Calculated properties

We ran CCSD(T)//ωB97X-D3(BJ) on gaseous Si(OH)(OMe)2 (name: hydroxodimethoxosilicon) (remark: not checked against measurements) and found that its vertical IP is 7.79 eV, its adiabatic ionisation energy is 6.23 eV, its electron affinity (vertical) is 0.61 eV, its electron affinity E(optimized neutral) − E(optimized anion) is 1.43 eV and its vertical detachment energy (VDE) of the anion is 2.44 eV.

We ran r²SCAN-D4//ωB97X-D3(BJ) on gaseous Pt(OAc)2 (name: bis(acetato)platinum) (remark: not checked against measurements) and found that its vertical IP is 8.54 eV, its adiabatic ionisation energy is 8.38 eV, its electron affinity E(optimized neutral) − E(optimized anion) is 1.27 eV and its vertical detachment energy (VDE) of the anion is 3.16 eV.

We ran r²SCAN-D4//ωB97X-D3(BJ) on gaseous CHF2CF2CHF2 (name: 1,1,2,2,3,3-hexafluoropropane) (remark: this method's mean absolute error is over its lab check's limit) and found that its vertical IP is 11.67 eV.

When gaseous AsHBr (name: bromohydridoarsenic) is calculated with ωB97M-V//ωB97X-D3(BJ) (remark: not checked against measurements), the vertical IP is 8.84 eV, the adiabatic ionisation energy is 8.74 eV, the electron affinity (vertical) is 1.47 eV, the electron affinity E(optimized neutral) − E(optimized anion) is 1.61 eV and the vertical detachment energy (VDE) of the anion is 1.69 eV.

When gaseous PGMEA (name: 1-methoxy-2-propyl acetate) is calculated with r²SCAN-D4//ωB97X-D3(BJ) (remark: this method's mean absolute error is over its lab check's limit), the vertical IP is 9.00 eV.

When gaseous CrO (name: chromium monoxide) is calculated with ωB97M-V//ωB97X-D3(BJ) (remark: not checked against measurements), the vertical IP is 8.04 eV and the electron affinity (vertical) is 1.19 eV.

When gaseous Ru(PhEt)(dmbd) (name: (2,3-dimethylbutadiene)(ethylbenzene)ruthenium) is calculated with PBE0-D3(BJ)//ωB97X-D3(BJ) (remark: not checked against measurements), the vertical IP is 6.58 eV and the adiabatic ionisation energy is 6.03 eV.

We ran B2GP-PLYP-D3(BJ)//ωB97X-D3(BJ) on gaseous ZnH(SH) (name: hydrido(sulfanyl)zinc) (remark: not checked against measurements) and found that its vertical IP is 9.66 eV, its adiabatic ionisation energy is 9.51 eV, its electron affinity E(optimized neutral) − E(optimized anion) is 0.09 eV and its vertical detachment energy (VDE) of the anion is 0.99 eV.

When gaseous RhBr4 (name: rhodium tetrabromide) is calculated with B2GP-PLYP-D3(BJ)//ωB97X-D3(BJ) (remark: not checked against measurements), the vertical IP is 8.97 eV, the adiabatic ionisation energy is 8.76 eV and the electron affinity (vertical) is 3.76 eV.

When gaseous BMe3(AsH3) (name: (arsine)trimethylboron) is calculated with r²SCAN-D4//ωB97X-D3(BJ) (remark: not checked against measurements), the vertical IP is 9.54 eV, the adiabatic ionisation energy is 8.70 eV, the adiabatic EA (anion relaxes to weakly associated fragments) is 0.47 eV and the VDE (anion optimizes to a loose complex of fragments) is 2.27 eV.

When gaseous Hf(OEt) (name: ethoxohafnium) is calculated with B2GP-PLYP-D3(BJ)//ωB97X-D3(BJ) (remark: not checked against measurements), the vertical IP is 6.17 eV and the adiabatic ionisation energy is 5.93 eV.

We ran CCSD(T)//ωB97X-D3(BJ) on gaseous InCl3(PH3) (name: trichloro(phosphine)indium) (remark: not checked against measurements) and found that its vertical IP is 11.08 eV, its electron affinity (vertical) is 0.42 eV, its adiabatic EA (anion relaxes to weakly associated fragments) is 1.85 eV and its VDE (anion optimizes to a loose complex of fragments) is 3.58 eV.

We ran B2GP-PLYP-D3(BJ)//ωB97X-D3(BJ) on gaseous P(NH2) (name: amidophosphorus) (remark: not checked against measurements; a ground state's spin is unsure) and found that its vertical IP is 7.70 eV, its adiabatic ionisation energy is 7.45 eV, its electron affinity (vertical) is 0.44 eV and its electron affinity E(optimized neutral) − E(optimized anion) is 0.49 eV.

When gaseous GeMe2(NH2)2 (name: diaminodimethylgermane) is calculated with CCSD(T)//ωB97X-D3(BJ) (remark: not checked against measurements), the vertical IP is 8.93 eV and the adiabatic ionisation energy is 8.33 eV.

When gaseous RuH2(PF3)3 (name: dihydridotris(trifluorophosphine)ruthenium) is calculated with ωB97M-V//ωB97X-D3(BJ) (remark: not checked against measurements), the vertical IP is 9.70 eV, the adiabatic ionization potential with rearrangement of the cation is 8.04 eV, the electron affinity (vertical) is 1.59 eV, the electron affinity E(optimized neutral) − E(optimized anion) is 2.23 eV and the vertical detachment energy (VDE) of the anion is 3.13 eV.

We ran B2GP-PLYP-D3(BJ)//ωB97X-D3(BJ) on gaseous ScH(vinyl)2 (name: hydridodivinylscandium) (remark: not checked against measurements) and found that its vertical IP is 9.21 eV, its adiabatic ionization potential with rearrangement of the cation is 5.89 eV, its electron affinity (vertical) is 0.12 eV, its adiabatic electron affinity (rearranged anion) is 0.37 eV and its VDE of the rearranged anion is 0.71 eV.

We ran B2GP-PLYP-D3(BJ)//ωB97X-D3(BJ) on gaseous i-C3F7I (name: heptafluoro-2-iodopropane) and found that its vertical IP is 10.39 eV and its adiabatic ionisation energy is 10.20 eV.

We ran B2GP-PLYP-D3(BJ)//ωB97X-D3(BJ) on gaseous SiCl2(OtBu) (name: (tert-butoxo)dichlorosilicon) (remark: not checked against measurements) and found that its vertical IP is 8.27 eV, its adiabatic ionisation energy is 6.88 eV, its electron affinity (vertical) is 1.22 eV, its electron affinity E(optimized neutral) − E(optimized anion) is 2.35 eV and its vertical detachment energy (VDE) of the anion is 3.32 eV.

We ran CCSD(T)//ωB97X-D3(BJ) on gaseous InH2(NH3) (name: amminedihydridoindium) (remark: not checked against measurements) and found that its vertical IP is 6.52 eV, its adiabatic ionisation energy is 5.62 eV, its electron affinity (vertical) is 0.34 eV, its adiabatic EA (anion relaxes to weakly associated fragments) is 1.06 eV and its VDE (anion optimizes to a loose complex of fragments) is 1.93 eV.

We ran ωB97M-V//ωB97X-D3(BJ) on gaseous SnCl3(OSiMe3) (name: trichloro(trimethylsiloxo)tin) (remark: not checked against measurements) and found that its vertical IP is 10.39 eV, its adiabatic ionisation energy is 9.32 eV, its electron affinity (vertical) is 0.86 eV, its electron affinity E(optimized neutral) − E(optimized anion) is 2.29 eV and its vertical detachment energy (VDE) of the anion is 3.67 eV.

We ran ωB97M-V//ωB97X-D3(BJ) on gaseous RuCl3 (name: ruthenium trichloride) (remark: not checked against measurements) and found that its vertical IP is 9.90 eV, its adiabatic ionisation energy is 9.70 eV, its electron affinity (vertical) is 3.07 eV, its electron affinity E(optimized neutral) − E(optimized anion) is 3.87 eV and its vertical detachment energy (VDE) of the anion is 4.41 eV.

We ran PBE0-D3(BJ)//ωB97X-D3(BJ) on gaseous YCl3(NHMe2) (name: trichloro(dimethylamine)yttrium) (remark: not checked against measurements) and found that its vertical IP is 10.27 eV, its adiabatic ionization energy (cation is a weakly bound complex of fragments) is 9.08 eV, its electron affinity E(optimized neutral) − E(optimized anion) is 0.47 eV and its vertical detachment energy (VDE) of the anion is 1.31 eV.

We ran CCSD(T)//ωB97X-D3(BJ) on gaseous Ir(CO)(NH3) (name: ammine(carbonyl)iridium) (remark: not checked against measurements) and found that its vertical IP is 7.67 eV and its adiabatic ionisation energy is 7.62 eV.

When gaseous 2-C4F6 (name: hexafluoro-2-butyne) is calculated with CCSD(T)//ωB97X-D3(BJ), the vertical IP is 12.81 eV, the adiabatic ionisation energy is 12.27 eV and the electron affinity E(optimized neutral) − E(optimized anion) is 0.87 eV.

We ran CCSD(T)//ωB97X-D3(BJ) on gaseous SiF2(OSiH3) (name: difluoro(siloxo)silicon) (remark: not checked against measurements) and found that its vertical IP is 9.60 eV, its adiabatic ionisation energy is 7.84 eV, its electron affinity (vertical) is 1.35 eV, its electron affinity E(optimized neutral) − E(optimized anion) is 2.24 eV and its vertical detachment energy (VDE) of the anion is 3.29 eV.

We ran r²SCAN-D4//ωB97X-D3(BJ) on gaseous InCl3(NH3) (name: amminetrichloroindium) (remark: not checked against measurements) and found that its vertical IP is 10.34 eV, its adiabatic ionisation energy is 9.91 eV, its electron affinity (vertical) is 0.52 eV, its electron affinity E(optimized neutral) − E(optimized anion) is 1.60 eV and its vertical detachment energy (VDE) of the anion is 2.74 eV.

When gaseous BBr2(SH) (name: dibromo(sulfanyl)borane) is calculated with CCSD(T)//ωB97X-D3(BJ) (remark: not checked against measurements), the vertical IP is 10.44 eV, the adiabatic ionisation energy is 10.13 eV, the electron affinity E(optimized neutral) − E(optimized anion) is 0.53 eV and the vertical detachment energy (VDE) of the anion is 1.84 eV.

We ran B2GP-PLYP-D3(BJ)//ωB97X-D3(BJ) on gaseous Si(OH)4 (name: tetrahydroxysilane) (remark: not checked against measurements) and found that its vertical IP is 11.80 eV and its adiabatic ionisation energy is 11.01 eV.

We ran PBE0-D3(BJ)//ωB97X-D3(BJ) on gaseous Ni(vtms)(CO)2 (name: dicarbonyl(vinyltrimethylsilane)nickel) (remark: not checked against measurements; the double hybrid and the other functionals disagree) and found that its vertical IP is 7.74 eV and its adiabatic ionisation energy is 7.31 eV.

When gaseous YCl3(OMe2) (name: trichloro(dimethyl ether)yttrium) is calculated with ωB97M-V//ωB97X-D3(BJ) (remark: not checked against measurements), the vertical IP is 10.92 eV, the adiabatic ionisation energy is 9.82 eV, the electron affinity E(optimized neutral) − E(optimized anion) is 0.38 eV and the vertical detachment energy (VDE) of the anion is 1.12 eV.

When gaseous AlCl3(NH3) (name: amminetrichloroaluminium) is calculated with B2GP-PLYP-D3(BJ)//ωB97X-D3(BJ) (remark: not checked against measurements), the vertical IP is 10.85 eV, the adiabatic ionisation energy is 10.29 eV, the electron affinity (vertical) is 0.14 eV, the electron affinity E(optimized neutral) − E(optimized anion) is 0.32 eV and the vertical detachment energy (VDE) of the anion is 0.38 eV.

We ran ωB97M-V//ωB97X-D3(BJ) on gaseous SnCl3(OSiH3) (name: trichloro(siloxo)tin) (remark: not checked against measurements) and found that its vertical IP is 11.36 eV, its electron affinity (vertical) is 1.03 eV, its electron affinity E(optimized neutral) − E(optimized anion) is 2.41 eV and its vertical detachment energy (VDE) of the anion is 3.79 eV.